{"compound": "Be2CuScTe4", "space_group": "Ama2, no. 40", "method": "DFT-r2SCAN", "remark": "doubtful", "mean electron effective mass [electron masses]": 1.07}
{"compound": "CaCdPH", "space_group": "P63mc", "method": "DFT-PBEsol", "formation energy [eV per atom]": -0.61}
{"compound": "MgCd2Zn3Te6", "space_group": "Pmm2, no. 25", "method": "DFT-PBEsol", "remark": "doubtful", "static dielectric constant": 11.0}
{"compound": "MnFePt2Ni4", "space_group": "Pmm2, no. 25", "method": "PET-OMat-S (machine-learned potential)", "lowest optical phonon at the zone centre (negative if imaginary) [cm⁻¹]": 98.61}
{"compound": "Cs2SnCl5Br", "space_group": "I4mm, no. 107", "system": "in the unit cell of Cs2GeCl5Br", "method": "DFT-r2SCAN", "mean electron effective mass [electron masses]": 0.52}
{"compound": "Ca2CrP3", "space_group": "P-1, no. 2", "system": "under biaxial strain of -2% in the (001) plane", "method": "PBEsol+DMFT", "largest lasting moment of a d shell in the paramagnet [μB]": 0.495, "largest instantaneous moment of a d shell [μB]": 2.012, "mass enhancement of the quasiparticles": 1.355}
{"compound": "rock-salt SrO", "space_group": "Fm-3m", "system": "+3% biaxial strain in the (110) plane, other dimensions held", "method": "DFT-PBEsol", "hole mass (harmonic mean over directions) [m_e]": 0.908, "energy relative to the unstrained cell [meV/atom]": 19.84, "mean in-plane stress, positive in tension [GPa]": 5.912}
{"compound": "Mg2AgF5", "space_group": "Cmcm, no. 63", "system": "under biaxial strain of +2% in the (001) plane, other dimensions fixed", "method": "HISS+SOC", "calculated band gap [eV]": 5.29}
{"compound": "CaTl2As2", "space_group": "P63/mmc", "method": "DFT-r2SCAN", "bulk modulus [GPa]": 43}
{"compound": "V6RhGa", "space_group": "Pm-3, no. 200", "system": "under biaxial strain of -1.5% in the (110) plane", "method": "DFT-r2SCAN", "density of states within about 0.2 eV of the Fermi level [states/eV per atom]": 0.960, "energy relative to the unstrained cell [meV/atom]": 6.884, "mean in-plane stress, positive in tension [GPa]": -5.487}
{"compound": "MnAlPb", "space_group": "P4/nmm, no. 129", "method": "DFT-PBEsol", "remark": "doubtful", "magnetocrystalline anisotropy (positive for an easy axis) [meV/atom]": 0.339, "magnetocrystalline anisotropy per volume (positive for an easy axis) [MJ/m³]": 2.991}
{"compound": "RbAlP", "space_group": "C2/m", "method": "DFT-HSE06", "mean electron effective mass [electron masses]": 0.45}
{"compound": "ordered Cd0.75Mg0.25S0.5Te0.5", "space_group": "Pmm2, no. 25", "method": "BLYP+D3", "hole mass (harmonic mean over directions) [m_e]": 0.280}
{"compound": "nickel dioxide", "space_group": "Fm-3m, no. 225", "method": "DFT (LDA)", "volume [Å³ per atom]": 8.1}
{"compound": "Pb2CdS2Se", "space_group": "Imm2, no. 44", "system": "shear strain of +0.75% between the [001] and [100] directions", "method": "DFT-PBEsol", "hole mass (harmonic mean over directions) [m_e]": 0.211, "energy relative to the unstrained cell [meV/atom]": 0.155, "shear stress [GPa]": 0.269}
{"compound": "MnNi5", "space_group": "P-62m", "method": "DFT-PBEsol", "net magnetic moment [μB per atom]": 0.96}